Computed values

formula & space group & method & remark & energy relative to the composition-weighted average of Sn$_{3}$SiO$_{8}$ and Sn$_{3}$SiSe$_{8}$ in their C222 forms [meV/atom] \\
\hline
Sn$_{3}$SiSeO$_{7}$ & C2, #5 & MACE-MPA-0 (machine-learned potential) & doubtful: the cell and its end members may not have kept one structure & 147.1 \\